{"compound": "Ca4VO5", "space_group": "R-3m", "system": "bands: r2scan", "method": "constrained RPA (on r2SCAN's bands without spin)", "repulsion U in the frontier d bands by constrained RPA [eV]": 3.9, "Hund's coupling J in the frontier d bands by constrained RPA [eV]": 0.43, "ratio U/W of the frontier d bands by constrained RPA": 2.69, "ratio of the cost of moving an electron between two ions to its orbitals' spread by hopping": 2.81}
{"compound": "Mg2InRuO6", "space_group": "R3", "system": "bands: r2scan", "method": "constrained RPA (on r2SCAN's bands without spin)", "repulsion U in the frontier d bands by constrained RPA [eV]": 2.7, "Hund's coupling J in the frontier d bands by constrained RPA [eV]": 0.25, "ratio U/W of the frontier d bands by constrained RPA": 3.20, "ratio of the cost of moving an electron between two ions to its orbitals' spread by hopping": 3.86}
{"compound": "Mg3V2O5", "space_group": "C2/m", "system": "bands: r2scan", "method": "constrained RPA (on r2SCAN's bands without spin)", "repulsion U in the frontier d bands by constrained RPA [eV]": 5.2, "Hund's coupling J in the frontier d bands by constrained RPA [eV]": 0.46, "ratio U/W of the frontier d bands by constrained RPA": 1.91, "ratio of the cost of moving an electron between two ions to its orbitals' spread by hopping": 2.27}
{"compound": "ordered Sr3Zr0.5Ti1.5TcO9", "space_group": "C2/m", "system": "bands: r2scan", "method": "constrained RPA (on r2SCAN's bands without spin)", "repulsion U in the frontier d bands by constrained RPA [eV]": 2.1, "Hund's coupling J in the frontier d bands by constrained RPA [eV]": 0.24, "ratio U/W of the frontier d bands by constrained RPA": 1.95, "ratio of the cost of moving an electron between two ions to its orbitals' spread by hopping": 2.23}
{"compound": "Li2RuNbO6", "space_group": "Pc", "system": "bands: r2scan", "method": "constrained RPA (on r2SCAN's bands without spin)", "repulsion U in the frontier d bands by constrained RPA [eV]": 2.0, "Hund's coupling J in the frontier d bands by constrained RPA [eV]": 0.22, "ratio U/W of the frontier d bands by constrained RPA": 0.87, "ratio of the cost of moving an electron between two ions to its orbitals' spread by hopping": 1.19}
{"compound": "Sr2AlRuO6", "space_group": "Fm-3m", "system": "bands: r2scan", "method": "constrained RPA (on r2SCAN's bands without spin)", "repulsion U in the frontier d bands by constrained RPA [eV]": 2.9, "Hund's coupling J in the frontier d bands by constrained RPA [eV]": 0.23, "ratio U/W of the frontier d bands by constrained RPA": 2.13, "ratio of the cost of moving an electron between two ions to its orbitals' spread by hopping": 2.67}
{"compound": "AgZn3O4", "space_group": "P42/mmc", "system": "bands: r2scan", "method": "constrained RPA (on r2SCAN's bands without spin)", "repulsion U in the frontier d bands by constrained RPA [eV]": 2.2, "ratio U/W of the frontier d bands by constrained RPA": 2.21, "ratio of the cost of moving an electron between two ions to its orbitals' spread by hopping": 1.97}